DFT results

Crystal  Space group  Functional  Result
CaLaMg14  #187  r2SCAN  ε2^inter(0.5 eV) 190; ε2^inter(0.75 eV) 111; ε2^inter(1 eV) 60; ε2^inter(1.25 eV) 43; ε2^inter(1.5 eV) 29; ε2^inter(2 eV) 11
Zr2Ru5B2Sb  P4/mbm  r2SCAN  ε2^inter(3 eV) 23; ε2^inter(5 eV) 15
L12 Pd3Sc  -  r2SCAN  ε2^inter(0.5 eV) 10; ε2^inter(0.75 eV) 15; ε2^inter(1 eV) 5.8; ε2^inter(1.25 eV) 3.1; ε2^inter(1.5 eV) 14; ε2^inter(2 eV) 24
In6LaY2  #191  r2SCAN  ε2^inter(3 eV) 15; ε2^inter(5 eV) 6.4
MgRu2Zr3  #123  r2SCAN  ε2^inter(0.5 eV) 46; ε2^inter(0.75 eV) 35; ε2^inter(1 eV) 38; ε2^inter(1.25 eV) 39; ε2^inter(1.5 eV) 42; ε2^inter(2 eV) 25
Al2NbZn  #119  r2SCAN  ε2^inter(0.5 eV) 16; ε2^inter(0.75 eV) 18; ε2^inter(1 eV) 24; ε2^inter(1.25 eV) 17; ε2^inter(1.5 eV) 8.5; ε2^inter(2 eV) 15
AgIn5Sc2  #55  r2SCAN  ε2^inter(3 eV) 13; ε2^inter(5 eV) 7.4
Al3MgRh2  #63  r2SCAN  ε2^inter(3 eV) 4.6; ε2^inter(5 eV) 8.1
NiPdZn2  #123  r2SCAN  ε2^inter(0.5 eV) 22; ε2^inter(0.75 eV) 25; ε2^inter(1 eV) 19; ε2^inter(1.25 eV) 17; ε2^inter(1.5 eV) 16; ε2^inter(2 eV) 14
LaSbY  #129  r2SCAN+rVV10  ε2^inter(3 eV) 11; ε2^inter(5 eV) 6.2
IrPd5Zn6  Cmmm  r2SCAN  ε2^inter(3 eV) 10; ε2^inter(5 eV) 6.8
Y4Rh3Ag  P4/mmm  r2SCAN  ε2^inter(3 eV) 8.8; ε2^inter(5 eV) 8.9
FeRuScSi2  #119  r2SCAN  ε2^inter(0.5 eV) 67; ε2^inter(0.75 eV) 43; ε2^inter(1 eV) 36; ε2^inter(1.25 eV) 33; ε2^inter(1.5 eV) 28; ε2^inter(2 eV) 19
NiPtRhZn  #119  r2SCAN  ε2^inter(3 eV) 14; ε2^inter(5 eV) 6.2
Sr2Au3Zn4In  P-4m2  r2SCAN  ε2^inter(3 eV) 5.7; ε2^inter(5 eV) 5.6
SrCu12  I4/mmm  r2SCAN  ε2^inter(3 eV) 9.0; ε2^inter(5 eV) 4.2
CoRu2Sc3Sn3  #189  r2SCAN  ε2^inter(3 eV) 17; ε2^inter(5 eV) 9.2
AlAu2CaGa  #119  r2SCAN  ε2^inter(0.5 eV) 63; ε2^inter(0.75 eV) 26; ε2^inter(1 eV) 22; ε2^inter(1.25 eV) 26; ε2^inter(1.5 eV) 21; ε2^inter(2 eV) 13
Rh3SiY2  #166  r2SCAN  ε2^inter(3 eV) 12; ε2^inter(5 eV) 7.8
Sr2Sn2AsP  P4mm  r2SCAN+rVV10  ε2^inter(0.5 eV) 2.0; ε2^inter(0.75 eV) 2.2; ε2^inter(1 eV) 2.8; ε2^inter(1.25 eV) 7.9; ε2^inter(1.5 eV) 8.5; ε2^inter(2 eV) 9.9
C2K2O6Rb  #166  r2SCAN  ε2^inter(0.5 eV) 0.00; ε2^inter(0.75 eV) 0.00; ε2^inter(1 eV) 0.00; ε2^inter(1.25 eV) 0.04; ε2^inter(1.5 eV) 0.48; ε2^inter(2 eV) 0.57
In8Sn3  #12  r2SCAN  ε2^inter(3 eV) 6.3; ε2^inter(5 eV) 1.2
C3Sn4Y10  #139  r2SCAN  ε2^inter(3 eV) 11; ε2^inter(5 eV) 7.8
Nb2VIr  Ama2  r2SCAN  ε2^inter(0.5 eV) 82; ε2^inter(0.75 eV) 84; ε2^inter(1 eV) 60; ε2^inter(1.25 eV) 45; ε2^inter(1.5 eV) 48; ε2^inter(2 eV) 39